At the r2SCAN+U level, hexagonal FeInO$_3$ shows a computed band gap E$_g$ of 2.02 eV.